Computed values

* acetic acid adsorbed on bare Ir(111), coverage 0.98 per nm², intact: vdW-DF2 minimum O-Ir distance between adsorbate O and surface Ir 2.29 Å